Calculated properties

RPBE-D3//r²SCAN+rVV10 gives SbCl3 adsorbed on α-cristobalite SiO2(101) with 4.9 single silanols per nm² (coverage 0.61 per nm², intact) (remark: the same calculation in r2SCAN+rVV10 missed its lab check) an adsorption energy (negative if bound) of -0.51 eV.
rev-vdW-DF2//r²SCAN+rVV10 predicts that BF₃ adsorbate on a hydroxylated monoclinic HfO₂(-111) surface with terminal and bridging OH coverages of 2.3 and 2.3 per nm², respectively (intact molecule, surface coverage 0.76 nm^-2) (remark: not checked against measurements) has an adsorption energy (negative if bound) of -1.70 eV.